α-cristobalite SiO2(101) with 4.9 single silanols per nm², reaction O-Ni(dmamp)* + H2O → O-Ni(OH)* + Hdmamp (co-reactant's ligand exchange; following O-H* + Ni(dmamp)2 → O-Ni(dmamp)* + Hdmamp; the grafted Ni is bonded to one O and one OH of the surface; dmamp = 1-dimethylamino-2-methyl-2-propoxo), 1.63 nm² cell by rev-vdW-DF2//r²SCAN+rVV10 (remark: not checked against measurements; the reference surface isn't in its lowest form; the reference surface relaxed to a lower form) => energy of desorption of the gaseous product 1.88 eV